Simulation summary

| compound | symmetry | case | functional | remark | result |
|---|---|---|---|---|---|
| Cd2Si2AsP3 | C2 | O on As's site, in the growth that favours it most | r2SCAN with HSE06 band edges | further charges may be stable | E_form (E_F at midgap) 2.14 eV |
| ordered Hf0.5Zr0.5O2 | Pc, #7 | La–Sc defect pair (La_Zr–Sc_Hf), ordered alloy phase | HSE06 | the host may rearrange around La_Zr–Sc_Hf(+1) | net spin moment at charge +1 1 μ_B |
| BaB4O7(100) | Pnma, #62 | 2 O termination above 2 B | r2SCAN | - | energy of occupied surface states above the valence band maximum 0.50 eV; empty surface state depth below E_C 2.03 eV; average surface stress (f_xx + f_yy)/2 (positive in tension) 0.3 N/m |
| C18H12F4MnN2O6(10-1) | P-1, #2 | H (out of CH) termination above HO2F (out of CH2O2F), F (out of CNF), C and 2 C, from the bulk band edges | HSE06 | - | CBM depth below vacuum 3.65 eV |
| Cs3Cr2Cl9 | P63/mmc | (10-10) surface, ending in half a plane of Cs over Cl, from the bulk band edges | r2SCAN+U+rVV10 | - | ionization potential (IP) 6.46 eV |
| VAlO4(010) | P-1, #2 | O termination above AlVO (out of Al2VO2), O and O and, on the other side, O termination above AlO (out of Al2VO2), V, O, O and O | r2SCAN | - | surface energy γ̄ (mean of top and bottom surfaces) 0.78 J/m²; energy of occupied surface states above the valence band maximum 0.45 eV; mean tensile surface stress τ (in-plane average) 1.1 N/m |
| CaCu2F9 | P321 | (01-11) surface, ending in half a plane of F over F and 3 F and, on the other side, ending in half a plane of F over F and F | r2SCAN | The work function lies outside the usual range, so it may be wrong; The electron affinity lies outside the usual range, so it may be wrong | surface energy γ̄ (mean of top and bottom surfaces) 0.34 J/m²; mean tensile surface stress τ (in-plane average) 0.5 N/m |
| Mo3BaO10(10-1) | P2_1/c, #14 | 2 O termination above O, Mo, MoO, O, half a plane of O, Ba, O, Mo, 2 O, O, 2 O, O and Mo, pattern: 1 of 2 that end so, from the bulk band edges | HSE06 | - | ionization potential (IP) 9.50 eV |
| ZnPt2PdMg2Sc2(112) | P-4m2, #115 | ZnPt2PdMg2Sc2 termination above ZnPt2PdMg2Sc2 | r2SCAN | - | surface energy per unit area 1.27 J/m² |
| In2Ba4Te2Se5 | P4/mbm, #127 | N-for-Te substitution | r2SCAN+rVV10 with HSE06 band edges | - | 0–0 transition energy for electron capture starting from charge state 0 1.50 eV; structural relaxation energy after a defect of charge 0 captures an electron 0.56 eV; average phonon energy ⟨ħω⟩ for electron trapping at a defect of charge 0 26 meV; lower bound on the HR factor for electron capture at charge 0 21.5; classical barrier height E_b for radiationless electron capture at defect charge 0 0.40 eV; vertical emission energy for radiative electron capture by the 0 state 0.94 eV |
| V0.222Cr0.778Si2 | P6_222, #180 | random solid solution | r2SCAN | - | average vanadium–silicon nearest-neighbour (NN) separation 2.52 Å; average chromium–silicon nearest-neighbour (NN) separation 2.51 Å |
| SnAg2BaS4(010) | I222, #23 | 2 S termination above BaAg2Sn | r2SCAN | - | surface energy per unit area 0.30 J/m² |
| AlZn2AgSe4(001) | I-42m, #121 | half a plane of Zn termination above 2 Se, from the bulk band edges | r2SCAN | - | ionization potential (IP) 5.67 eV |
| cubic SnMg2 | - | Li-for-Mg substitution | HSE06 | - | (1-/0) charge transition level above the VBM 0.01 eV; (1-/0) charge transition level below the CBM 0.18 eV |
| InNi2Zr2(110) | P4/mbm, #127 | half a plane of In termination above Zr | r2SCAN | - | E_vac − E_F 4.15 eV |
| SnTiO4 | I4_1md, #109 | Cr-for-Sn substitution | r2SCAN with HSE06 band edges | - | (1+/2+) charge transition level above the VBM 0.90 eV; (1+/2+) charge transition level below the CBM 2.54 eV; (0/1+) charge transition level above the VBM 1.17 eV; (0/1+) charge transition level below the CBM 2.27 eV; (1-/0) charge transition level above the VBM 1.65 eV; (1-/0) charge transition level below the CBM 1.78 eV |